Calculated properties

Compound & Symmetry & Case & Functional & Remark & m$_{loc}$(Fe), q = +3, PAW-sphere projection [μB] & m$_{loc}$(Fe), q = 0, PAW-sphere projection [μB] & m$_{loc}$(Fe), q = -2, PAW-sphere projection [μB] & m$_{loc}$(Fe), q = -3, PAW-sphere projection [μB] \\
\hline
B-Nb2O5 & C2/c & Fe on Nb's site & r²SCAN & this charge state isn't settled & 2.41 & 2.18 & 4.08 & 3.75 \\